First-principles data

[RPBE on rescaled r2SCAN geometries] Cu (Fm-3m), cleavage along a (111) plane doped with Sn at Cu sites, 4.52 Sn per nm² or 1 per 4 primitive cells of the plane, neutral cell, cut between atomic planes 2.06 Å apart (remark: not checked against measurements): W_sep(with Sn) − W_sep(pure) per Sn atom for rigid cleavage = -0.95 eV, critical stress σ_c for rigid cleavage, estimated at the r²SCAN peak-stress opening = 13.2 GPa, estimated change in peak cohesive stress (σ_max − σ_max,pure)/σ_max,pure at the r2SCAN peak-traction opening = -23.9 %
[PBEsol on rescaled r2SCAN geometries] Si (Fd-3m), cleavage along a (111) plane doped with Sn at Si sites, 1.95 Sn per nm² or 1 per 4 primitive cells of the plane, neutral cell, cut between atomic planes 2.36 Å apart (remark: not checked against measurements): W_sep(with Sn) − W_sep(pure) per Sn atom for rigid cleavage = -0.41 eV, critical stress σ_c for rigid cleavage, estimated at the r²SCAN peak-stress opening = 20.4 GPa, estimated change in peak cohesive stress (σ_max − σ_max,pure)/σ_max,pure at the r2SCAN peak-traction opening = -4.4 %